| Compound | Symmetry | System | Theory | Remark | Result |
|---|---|---|---|---|---|
| monoclinic Mo3ReS8 | Cm | isolated sheet, 2L | LDA | - | density of states within about 0.2 eV of the Fermi energy 0.352 states/eV per atom |
| rhombohedral ordered Na0.75Li0.25I(10-10) slab | R-3m | 6.5 Å thin film | PBE | - | theoretical direct gap Eg,dir 1.910 eV |
| tetragonal NbP(110) slab | I41md | 8.2 Å thin film | revTPSS | doubtful: it includes the strain energy of another functional's geometry | surface energy γ 2.4 J m⁻² |
| monoclinic NbMo2ReS8 | Pm | isolated sheet, 2L | HSE06@PBE | doubtful | ionisation energy 5.4 eV |